First-principles data

compound  space group  case  method  remark  density of states N(E) averaged over approximately E_F ± 0.2 eV [states/eV per atom]
β-tin Si(001) surface  -  7.2 Å film  DFT (PBEsol)  doubtful  0.403
NaCl-type CHf(001) surface  -  13.8 Å film  DFT (PBEsol)  -  0.128
hexagonal Pt₂Si(101̄0) surface  -  16.9 Å film  r2SCAN+rVV10  -  0.215
IrSi₂Ti(010) surface  No. 26  4.7 Å film  DFT (PBE)  doubtful: the k-mesh, or the interpolation on it, may be too coarse  0.734